compound, space group, theory, remark, enthalpy of formation [eV/atom]
In₃B₂Sb₅, I4̄m2, PET-OMat-S (machine-learned potential), -, 0.3
NbOF₂, P4/mmm, LDA, -, -3.1
MgPd₅Hg₂, I4/mmm, PBEsol, -, -0.4
Cu2SrGeS4, I-42m, PBEsol, -, -0.8
Ca2LaNbO6, C2/m, PBEsol, -, -3.1
MgHgS₂, P3m1, PBEsol, -, -0.8
ZnGd₃O, R3̄m, PBEsol, -, -1.3
RuNi₃Ag₃Al, R3m, PBEsol, -, 0.2
CsTlSnF₆, P312, PBEsol, -, -2.5
Ba₂BiBr, R3̄m, PBEsol, -, -1.5
MoMn₂Ga, Fm3̄m, HSE06, doubtful: it includes the strain energy of another functional's geometry, 0.0
NbRh, P4/mmm, WC, doubtful: it includes the strain energy of another functional's geometry, -0.4
PbBiSbTe₄, P2₁/m, rev-vdW-DF2, -, -0.2
FeCo₄Pt₆Zn, Pmm2, r2SCAN, doubtful: it includes the strain energy of another functional's geometry, -0.2
Hf5W2, R-3m, OFR2, doubtful: it includes the strain energy of another functional's geometry, 0.2
AuAgSn₄, Fd3̄m, PBEsol, -, -0.1
VReSe2Te2, P-6m2, r2SCAN, doubtful: it includes the strain energy of another functional's geometry, -0.3
Sn2PtS6, C2/m, rev-vdW-DF2, -, -0.5
ScTa3B4, Pmm2, r2SCAN, -, -0.8
SrAuAg, C2/m, PBEsol, -, -0.5
Sc3RhIr2Ge3, Amm2, AM05, doubtful: it includes the strain energy of another functional's geometry, -1.0
SrY₂Te₄, P2/m, PBEsol, -, -1.5
C₇H₃F₂Sb, P2₁/m, r²SCAN+D4, -, -0.2
VPdCoNi, Pmmm, HSE06, doubtful: it includes the strain energy of another functional's geometry, 0.1